First-principles data

Sr4TaNbN2O6 in Amm2
functional: LDA
calculated smallest valence-to-conduction band gap at the same k-point: 0.891 eV

Li<sub>4</sub>ZrS<sub>4</sub> in I-42m
functional: OFR2
calculated smallest valence-to-conduction band gap at the same k-point: 3.371 eV